Calculated properties

formula; case; theory; remark; result
extra O atom at an interstitial site near the amorphous HfO2/amorphous InGa3Zn2O8 interface; distance to interface 1 = 0.7 Å, in a-HfO2, CN(O) = 1 at q = +2, CN(Hf) = 2 and CN(Zn) = 2 at q = -2; r²SCAN; "one site in one model; the glass itself may hold the carrier; includes a wider rearrangement of the stack; not converged with the cell's size; its depth differs with its charge; the same calculation in HSE06 missed its lab check"; E(+1/0) − E_V, with E_V of amorphous InGa3Zn2O8 0.66 eV
Sn-on-Ga substitutional defect near the amorphous Al2O3/amorphous InGa3Zn2O8 heterointerface; 0.7 Å from interface 1 in a-InGa3Zn2O8, coordinated by 4 O; HISS; "one site in one model; the glass itself may hold the carrier; includes a wider rearrangement of the stack; not converged with the cell's size; the same calculation in HSE06 missed its lab check"; E(+1/-1) − E_V, with E_V of amorphous InGa3Zn2O8 3.49 eV